Computed values

- Cd8S7Se [Cmmm], neutral S vacancy defect (site 2 of 3), supercell of 32 atoms: r2SCAN average outward movement of the atoms coordinating the defect site 0.075 Å, max. displacement of host atoms 0.137 Å
- SnSi5Ge6 [P3m1], neutral Ge vacancy defect (site 2 of 6), supercell of 48 atoms: r2SCAN (remark: doubtful: a label or description may not fit the structure that was computed) average outward movement of the atoms coordinating the defect site -0.613 Å
- Ti8N5 [P-4m2], neutral Ti vacancy defect (site 3 of 4), supercell of 26 atoms: r2SCAN average outward movement of the atoms coordinating the defect site 0.051 Å, max. displacement of host atoms 0.092 Å
- HgZnTe2 [P-4m2], neutral Zn vacancy defect, supercell of 32 atoms: PBEsol average outward movement of the atoms coordinating the defect site -0.209 Å, max. displacement of host atoms 0.219 Å